{"compound": "In2GaAlP4", "space_group": "Pc", "system": "neutral Al vacancy, 32-atom cell", "method": "r²SCAN", "remark": "doubtful: a label or description may not fit the structure that was computed", "mean radial displacement of the defect's first coordination shell (positive outward) [angstrom]": -0.664}
{"compound": "ZrPtNi2Pd2", "space_group": "Imm2", "method": "GGA-PBEsol", "volume [Å³/atom]": 14.2}
{"compound": "Pt3Cu2", "space_group": "R-3m", "system": "neutral Pt-on-Cu antisite (Pt_Cu), 35 atoms per supercell", "method": "r²SCAN", "mean radial displacement of the defect's first coordination shell (positive outward) [angstrom]": 0.032, "maximum host-atom displacement Δr_max [angstrom]": 0.068}
{"compound": "monoclinic niobium ditelluride", "space_group": "C2/m", "system": "Mg-on-Nb substitution (Mg_Nb) (site 2 of 2), 1 out of 9", "method": "r2SCAN+D3(BJ)-ATM", "remark": "doubtful: it includes the strain energy of another functional's geometry", "ΔE_sub [eV]": 0.97}
{"compound": "Sr2TiAlO6", "space_group": "Fm-3m", "system": "Y-on-Sr substitution (Y_Sr), 1 out of 8", "method": "SevenNet-0 (machine-learned potential)", "ΔE_sub [eV]": -2.88}
{"compound": "TiVMo2O10", "space_group": "P4", "method": "HSE", "computed ε(lowest unoccupied) − ε(highest occupied) [eV]": 2.647, "maximum spin magnetic moment on a single atom [μB]": 1.006}
{"compound": "CaLa2Pt2", "space_group": "P4/mbm", "method": "GGA-PBEsol", "ΔE_f [eV/atom]": -0.90}
{"compound": "Ti2NbPd8", "space_group": "C2/m", "system": "(001) slab, 12.0-Å-thick slab", "method": "optB88-vdW", "density of states within about 0.2 eV of the Fermi energy [states/eV per atom]": 0.633}